First-principles data

Formula & Symmetry & System & Method & Remark & Result \\
\hline
Zr3SSeTe4 & P3m1 & - & rVV10 & - & B$_{0}$ 31 GPa \\
NiPdPt$_{8}$ & P4/m & under biaxial strain of -0.8% in the (001) plane & PBEsol & - & lowest optical phonon frequency at Γ (imaginary shown as negative) 90.94 cm-1 \\
InMo$_{2}$O$_{8}$Sc & P-3m1 & - & PBEsol & - & Debye temperature from elastic wave velocities 273.7 K \\
Ge$_{2}$Nb$_{3}$SiW$_{3}$ & P-62m & - & r2SCAN & - & lowest optical phonon frequency at Γ (imaginary shown as negative) 103.7 cm-1 \\
C$_{2}$CrN$_{4}$Nb$_{4}$V & Cm & - & PBEsol & - & B$_{0}$ 322 GPa \\
ordered Mg$_{0.5}$Zn$_{0.5}$S & Pna2$_{1}$ & under biaxial strain of +0.5% in the (001) plane & r2SCAN & - & first-shell Mg bond distance (max.) 2.458 Å; strain component in the direction normal to (001) -0.391 % \\
AsKLi$_{2}$ & Pmmn & - & HSE06 & - & average volume per atom 23.3 Å3/atom \\
Li$_{3}$S$_{2}$Se$_{2}$V & Cmm2 & - & HSE06 & - & CBM effective mass 2.08 m_0 \\
Ca$_{4}$CdPd$_{4}$Zn & C2/m & - & PET-OMat-S (machine-learned potential) & - & B$_{0}$ 59 GPa \\
AgBa$_{2}$LiSb$_{2}$ & P-6m2 & - & PBEsol & - & calculated lowest direct bandgap 0.678 eV \\
Ta$_{2}$Ti$_{5}$ & I4/mmm & - & HSE06 & without LO-TO splitting & ω$_{max}$(Γ) 238 cm-1 \\
PtSi$_{2}$Sr & R-3m & - & BEEF-vdW & - & average volume per atom 21.0 Å3/atom \\
As$_{2}$Bi$_{2}$GaIn$_{3}$ & Pmm2 & lattice parameters set to In$_{3}$GaAs$_{2}$Sb$_{2}$ values & r2SCAN & - & DOS within ~0.2 eV of E$_{F}$ 0.021 states/eV per atom \\
AuLa$_{2}$LiO$_{2}$Te$_{2}$ & P-4m2 & under biaxial strain of +1.5% in the (001) plane & r2SCAN+D3(BJ) & - & average volume per atom 21.6 Å3/atom \\
ordered ZnS$_{0.5}$Se$_{0.5}$ & P3m1 & +1% biaxial strain in (0001), no Poisson relaxation & Stillinger-Weber (force field) & - & E(ε) − E(0) 2.430 meV per atom; average in-plane normal stress (+ tensile, − compressive) 1.752 GPa \\
Ag$_{2}$InY & Fm-3m & - & HSE06 & - & calculated band gap 0.00 eV \\